Calculated properties

formula  system  functional  remark  result
O-site N in amorphous In-Zn mixed oxide ([In]:[Zn] = 2:1)  O site, pre-defect bonds to In of 2.09/2.09/2.12 Å, E$_F$ = E$_C$, vs. ½N$_2$ and ½O$_2$  DD-PBE0  a learned potential made the glass; not checked against measurements, and a related check on crystals missed; a single hole may be bound too weakly; one site in one model  formation energy (charge 0) 4.55 eV
Cl at an interstitial site in low-density amorphous InGaZnO$_4$, ρ = 5.53 g cm⁻³  site where it relaxes to chloride at q = -1, with Cl–Zn bonds of 2.27 and 2.49 Å, Fermi level at the CBM, referenced to ½Cl$_2$  DD-PBE0  a learned potential made the glass; not checked against measurements; one site in one model  formation energy (charge -1) -1.89 eV
CH2ICH adsorbed on Ru(0001)  -  r2SCAN+rVV10//rev-vdW-DF2  the same calculation in rev-vdW-DF2 missed its lab check; some starts fell apart, so it may be short-lived  formation energy (against CH4(g), HI(g) and H2(g)) 0.71 eV
one added water molecule (whole or as two hydroxyls) in amorphous Ga-Zn oxide (Ga:Zn = 1:5)  at a site beside a void where it rests at charge 0 as two hydroxyls, with O bonded to Zn at 1.95 Å, Zn at 1.96 Å, and O bonded to Zn at 2.02 Å, Ga at 2.05 Å, Zn at 2.06 Å, Fermi level at the conduction band minimum, against water vapour  r²SCAN  a learned potential made the glass; not checked against measurements, and a related check on crystals missed; without dispersion; one site in one model  formation energy (charge 0) -1.57 eV
atomic H adsorbed on Ni/Si-terminated NiSi(111) precovered with 1.9 (Cp) per nm²  1.54 nm² cell  RPBE//rev-vdW-DF2  the same calculation in rev-vdW-DF2 missed its lab check on clean surfaces  formation energy (against H2(g)) -0.59 eV
cyclo[SiSiSi](ads) on Rh(211)  -  r2SCAN+rVV10//rev-vdW-DF2  the same calculation in rev-vdW-DF2 missed its lab check; an adsorbate's atoms are at most weakly bonded to each other; some starts fell apart, so it may be short-lived; the slab's lower magnetic state isn't used  formation energy (against SiH4(g) and H2(g)) -3.32 eV
O-site N in amorphous In-Ga mixed oxide ([In]:[Ga] = 3:1)  avg. of 3 sites, 2 In + 2 Ga around the defect anion, E$_F$ = E$_{CBM}$, vs. ½N$_2$ and ½O$_2$  HSE  a learned potential made the glass; not checked against measurements, and a related check on crystals missed  formation energy (charge -1) 4.01 eV
peroxide defect formed by hole self-trapping (charge state +2) in amorphous In-Ga-Zn-O (In:Ga:Zn = 5:1:3)  on atoms within a few Å of an O site at the top of the valence band, originally bonded to Zn at 1.90 Å, Zn at 1.94 Å, Zn at 1.95 Å, In at 2.64 Å, Fermi level at the conduction band minimum, against the perfect film  HISS  a learned potential made the glass; not checked against measurements, and a related check on crystals missed; one site in one model  formation energy (charge +2) 3.09 eV
near-interfacial H_i defect in an a-HfO$_2$/a-InGaZn$_4$O$_7$ stack  d = 5.8 Å from interface 2 into a-HfO$_2$, bonding: 1 O (q = +1), 2 Hf (q = -1), E$_F$ = VBM of a-InGaZn$_4$O$_7$, reference: molecular H$_2$  r²SCAN  one site in one model; its depth differs with its charge; not checked against measurements  formation energy (charge +1) -2.51 eV
CH$_2$CH$_2$OH adsorbed on the Mo(110) surface  -  optB88-vdW//rev-vdW-DF2  the same calculation in rev-vdW-DF2 missed its lab check  formation energy (against CH4(g), H2O(g) and H2(g)) 0.89 eV
OCH(O)NCHO adsorbed on Cu(111)  -  r2SCAN+rVV10//rev-vdW-DF2  the same calculation in rev-vdW-DF2 missed its lab check  formation energy (against H2O(g), CH4(g), NH3(g) and H2(g)) 4.32 eV
Ta((CH3)3CN)(NH3) adsorbed on N-terminated ε-TaN(10-11)  -  rev-vdW-DF2  this method missed its lab check  formation energy (against Ta(s), CH4(g), NH3(g) and H2(g)) 0.49 eV